First-principles data

| Formula | Space group | Case | Functional | Highest long-lived on-site d-electron moment in the paramagnetic (PM) phase [Bohr magnetons] | Largest instantaneous d-electron local moment [Bohr magnetons] |
|---|---|---|---|---|---|
| CaRhGeSi2 | I4mm | neutral Ca vacancy, 25-atom cell | PBEsol+DMFT | 0.046 | 1.113 |